Simulation summary

Al3 Cr1 O8 Zn2 (space group R-3m) | r2SCAN | cell volume per atom 10 Å³/atom
C1 Hf6 N5 (space group C2/m), uniaxial [010] strain of -2.4% | PBEsol | cell volume per atom 11 Å³/atom
C1 Cr2 N1 (space group Pmma) | r2SCAN | cell volume per atom 8 Å³/atom
Al9 N2 Y3 (space group P-3m1) | r2SCAN+D3(BJ) | cell volume per atom 18 Å³/atom
Hf2NbAl (space group Cmcm) | HSE06 | cell volume per atom 19 Å³/atom
SrTiH4 (space group R-3m), at 8 GPa | r2SCAN+SOC | cell volume per atom 10 Å³/atom
Pb3ZnTe4 (space group P-43m) | GFN1-xTB (tight binding) | cell volume per atom 40 Å³/atom
MnZnF4 (space group P1) | r2SCAN (remark: not the ground state) | cell volume per atom 12 Å³/atom